a single Cu adatom at an A step (with a square microfacet), with Ti in every second site of its edge, of Cu(111) was studied in transition-state theory on RPBE with PBEsol's prefactor (remark: the same calculation in r2SCAN+rVV10 missed its lab check on barriers; the added element's arrangement is assumed; only a scale, as the barrier is under 3 kT), where its intralayer hop rate per path on the terrace, 25 °C equals 3.3e+11 s⁻¹, its intralayer hop rate per path on the terrace, 100 °C equals 4.7e+11 s⁻¹, its intralayer hop rate per path on the terrace, 250 °C equals 7.1e+11 s⁻¹ and its intralayer hop rate per path on the terrace, 400 °C equals 9e+11 s⁻¹.